With r2SCAN+SOC, we obtain for rhombohedral RbFeF₆ (space group No. 166) a magnetic moment of 0.37 μB per atom.